Calculations on a sheet of Ge6SnSe8 with GAM yield an IP of 5.18 eV. With DFT (LDA), we obtain for the point defect Mg_Cd× (site 2 of 2) in Cd2 Hg1 Mg3 Te6 (Cm, #8) (36-atom supercell, referenced to the pure elements) (remark: doubtful: it includes the strain energy of another functional's geometry) a formation energy of -0.89 eV. With HSE12s, we obtain for Co4 Ir1 Rh2 (C2/m, #12) a density of electronic states g(E) within roughly 0.2 eV on either side of the Fermi level of 0.358 states/eV per atom, a spin polarisation near the Fermi level of -35.24 % and a largest local spin magnetic moment μ_spin of 2.499 μ_B. Calculations on the (001) Pt1 V2 surface (I4/mmm, #139) (11.8 Å slab) with HSE12 yield a computed energy band gap of 0.00 eV.